Calculated properties

Task: estimate the SevenNet-0 (machine-learned potential) result for orthorhombic La<sub>2</sub>Co<sub>4</sub>Sb<sub>3</sub>As in No. 38.
Answer: ΔE<sub>f</sub> -0.60 eV/atom

Task: estimate the DFT-HSE06 result for orthorhombic Mg<sub>2</sub>OS in No. 59 (+1.6% equibiaxial strain in (001)).
Answer: calculated band-gap energy 4.28 eV

Q: What does PET-OMAD-S (machine-learned potential) give for hexagonal ScNb<sub>2</sub>B<sub>6</sub> in No. 191?
A: The C<sub>44</sub> is 228.1 GPa, the polycrystalline Poisson's ratio ν (Hill average) is 0.168, the speed of sound (longitudinal, polycrystalline) is 9.207 km s⁻¹, the S-wave velocity of the polycrystalline material is 5.818 km s⁻¹ and the elastic-constant Debye temperature T<sub>D</sub> is 909.2 K.

Q: What does DFT-r2SCAN give for tetragonal Zr<sub>4</sub>SiSn in No. 97?
A: The DOS near E<sub>F</sub> (about ±0.2 eV) is 0.428 states/eV per atom, the orientationally averaged unscreened plasma frequency is 3.256 eV, the intraband plasma frequency ω<sub>p</sub> (E ∥ ab) is 2.697 eV, the free-carrier plasma energy in the c direction is 4.155 eV, the ⟨ρλ⟩ (orientational average) is 22.32 10⁻¹⁶ Ω m² and the ab-plane ρ × λ is 29.88 10⁻¹⁶ Ω m².